First-principles data

* polar Pca2₁ phase of Hf0.5Zr0.5O2 with 3.12 cat.% Sc and F on 1.56% of anion sites, zero pressure, one Zr16Hf15ScO63F SQS: LDA (remark: not checked against measurements) direction-averaged optical permittivity 5.29
* elementary step Al(CH3)2Cl* → Al(CH3)Cl* + CH3* on θ-CuAl2(001) (Al termination) precovered with 2.2 hexafluoroacetylacetonate (hfac) per nm², 1.83 nm² cell, hfac: hexafluoroacetylacetonate: rev-vdW-DF2 (remark: the layer has a lower arrangement that the search missed; counts from the reactant's rearranged layer; the top may be too high, as its layer is in a higher form than the reactant's; the search may have missed a lower arrangement of the layer) stretched Al-C bond length in the TS geometry (bond breaking) 3.15 Å, magnitude of the imaginary frequency at the transition state in the rigid-slab approximation 53 1/cm, net charge on the adsorbate at the saddle point (Bader partitioning) -0.92 e, ZPE correction to Ea,fwd -0.02 eV
* diamond cubic Si (Fd-3m), C on Si's site next to interstitial Na, net spin 0 μB at charge +1 and 1 μB at charge 0: r2SCAN (remark: one charge is never the lowest (negative U); the pair isn't bound at some charges) configuration-coordinate difference ΔQ between the q = +1 and q = 0 equilibrium geometries 9.72 amu^½ Å, ΔR_max between charge states +1 and 0 1.38 Å
* Al2SiO5 in the amorphous state, one Ne atom, most stable site in a single supercell, center 2.95 Å from the nearest unperturbed host atom, shortest guest–host distance d(Ne–O) = 2.98 Å: r2SCAN on r2SCAN+rVV10 geometries (remark: not checked against measurements; a learned potential made the glass; bonds of the glass change) energy of solution from the gas phase (negative if energetically favourable) -0.05 eV
* C interstitial at the coincidence-lattice interface between Al3Sc(111) and N-terminated wurtzite AlN(000-1), areal solute density 1/1.16 nm⁻², commensurate 4:13 surface cells, θ = 13.9°, ε(AlN) = 3.2%, 3.2%: RPBE (remark: the same calculation in r2SCAN missed its lab check; an idealized interface, with no sites tried inside the AlN; the conductor would break within itself first; the fracture surfaces are metastable) change in ideal work of separation per segregant atom, Rice-Wang thermodynamic model, segregant on the Al3Sc fracture surface (negative if embrittling) 0.29 eV
* clean Ir(111), N atom (bonded to H and 2 C, and to Ir of the surface) of intact adsorbed HNEt2, adsorbed at a surface density of 0.98 × 10¹⁴ per cm²: PBEsol ΔSCF on r2SCAN+rVV10 geometries (remark: its lab check passed, but had no case like this) N 1s binding energy (referenced to the Fermi level, calibrated to one measured line) 399.70 eV
* amorphous gallium zinc oxide with an atomic Ga:Zn ratio of 2:1, Ga atom (bonded to 4 O; 2.69 Å from the defect) at an O vacancy with one H 2.3 Å away (charge -1; as H on metal; the missing O was bonded to 2 Ga and 1 Zn; the metals nearest to the vacant site are Zn at 1.2 Å, Ga at 1.7 Å, Ga at 2.5 Å, Ga at 3.0 Å and Ga at 3.1 Å): r2SCAN (remark: such values missed their lab check; a learned potential made the glass; metals trap two of the electrons) ⁷¹Ga quadrupolar coupling constant C_Q -16.0 MHz, EFG asymmetry parameter η 0.77
* OH-terminated amorphous HfO2 (6.7 OH nm⁻²), Zr atom (in C9H17N2Zr; bonded to 2 N and 5 C, and to 2 O of the surface) of the adsorbed product of the step O-H* + ZrCp(NMe2)3 → O-Zr(C5H5)(NMe2)2* + HNMe2, adsorbed at a surface density of 0.84 × 10¹⁴ per cm²: HSE06 ΔSCF on r2SCAN+rVV10 geometries (remark: not checked against measurements; one small patch, and a learned potential made the glass; the product may have lower forms; less sure for a transition metal in a compound) Zr 3d5/2 core-level shift (CLS) vs. gas-phase CpZr(NMe2)3 Zr bonded to 3 N and 5 C 0.03 eV